DFT results

The (100) surface of Cd2Zn3SSe4 (space group C2) (9.1 Å film) was studied in DFT-r2SCAN, where its theoretical smallest direct gap equals 1.475 eV.